Q: What does rev-vdW-DF2 give for IrO2* on Ir(100)?
A: The shortest Ir_ads–Ir_surf distance is 2.60 Å, the shortest O–Ir bond length between adsorbate and surface is 1.96 Å and the intra-adsorbate Ir–O bond length is 1.87 Å.